DFT results

At the the study of doping limits (r²SCAN, against HSE06's band edges) level, OsSeS (space group P213) shows a p-type doping limit above the valence-band top of -0.34 eV and a n-type doping limit below the conduction-band bottom of -1.51 eV.
At the the study of doping limits (r²SCAN, against HSE06's band edges) level, CaBeBCN (space group P4/mbm) shows a p-type doping limit above the valence-band top of 1.35 eV and a n-type doping limit below the conduction-band bottom of -0.95 eV.
According to the study of doping limits (r²SCAN, against HSE06's band edges), In<sub>6</sub>MoO<sub>12</sub> (space group R-3) has a p-type doping limit above the valence-band top of 2.30 eV and a n-type doping limit below the conduction-band bottom of 0.21 eV.
At the the study of doping limits (r²SCAN, against HSE06's band edges) level, InLiMg<sub>14</sub>S<sub>15</sub>Se (space group P2/m) shows a p-type doping limit above the valence-band top of 1.07 eV, a n-type doping limit below the conduction-band bottom of 1.05 eV and a lower doping limit of 1.05 eV.
At the the study of doping limits (r²SCAN, against HSE06's band edges) level, MgMoN<sub>2</sub> (space group P6<sub>3</sub>/mmc) shows a p-type doping limit above the valence-band top of -1.24 eV and a n-type doping limit below the conduction-band bottom of 0.13 eV.
At the the study of doping limits (r²SCAN, against HSE06's band edges) level, CsLuO<sub>2</sub> (space group P6<sub>3</sub>/mmc) shows a p-type doping limit above the valence-band top of 0.33 eV and a n-type doping limit below the conduction-band bottom of 1.27 eV.
According to the study of doping limits (r²SCAN+rVV10, against HSE06's band edges), N<sub>2</sub>SnZn (space group Pmc2<sub>1</sub>) has a p-type doping limit above the valence-band top of 0.89 eV and a n-type doping limit below the conduction-band bottom of -1.00 eV.
According to the study of doping limits (r²SCAN, against HSE06's band edges), As<sub>2</sub>Cd<sub>3</sub>In<sub>3</sub>PSe<sub>3</sub> (space group Pmm2) has a p-type doping limit above the valence-band top of 0.33 eV and a n-type doping limit below the conduction-band bottom of -0.71 eV.
At the the study of doping limits (r²SCAN, against HSE06's band edges) level, CuHoO<sub>2</sub> (space group R-3m) shows a p-type doping limit above the valence-band top of -0.02 eV and a n-type doping limit below the conduction-band bottom of 1.61 eV.
According to the study of doping limits (r²SCAN, against HSE06's band edges), F<sub>2</sub>KNSr<sub>2</sub> (space group P-3m1) has a p-type doping limit above the valence-band top of 0.87 eV, a n-type doping limit below the conduction-band bottom of 0.71 eV and a lower doping limit of 0.71 eV.
At the the study of doping limits (r²SCAN+rVV10, against HSE06's band edges) level, Bi<sub>3</sub>IO<sub>4</sub> (space group Pna2<sub>1</sub>) shows a p-type doping limit above the valence-band top of 1.07 eV and a n-type doping limit below the conduction-band bottom of 0.88 eV.
According to the study of doping limits (r²SCAN+rVV10, against HSE06's band edges), CdLi<sub>2</sub>Se<sub>2</sub> (space group P4<sub>2</sub>/nmc) has a p-type doping limit above the valence-band top of 0.97 eV, a n-type doping limit below the conduction-band bottom of 0.41 eV and a lower doping limit of 0.41 eV.
At the the study of doping limits (r²SCAN, against HSE06's band edges) level, La<sub>2</sub>NiO<sub>6</sub>Zn (space group P2<sub>1</sub>/c) shows a p-type doping limit above the valence-band top of 0.94 eV, a n-type doping limit below the conduction-band bottom of -0.17 eV and a lower doping limit of -0.17 eV.
At the the study of doping limits (r²SCAN, against HSE06's band edges) level, spinel Ga<sub>2</sub>O<sub>4</sub>Zn shows a p-type doping limit above the valence-band top of 2.04 eV and a n-type doping limit below the conduction-band bottom of -0.48 eV.
According to the study of doping limits (r²SCAN+rVV10, against HSE06's band edges), AgAlMg<sub>2</sub>Te<sub>4</sub> (space group I-42m) has a p-type doping limit above the valence-band top of 0.62 eV, a n-type doping limit below the conduction-band bottom of 1.08 eV and a lower doping limit of 0.62 eV.
At the the study of doping limits (r²SCAN, against HSE06's band edges) level, CdCuGeNaS4 (space group I-4) shows a p-type doping limit above the valence-band top of 0.71 eV, a n-type doping limit below the conduction-band bottom of 0.89 eV and a lower doping limit of 0.71 eV.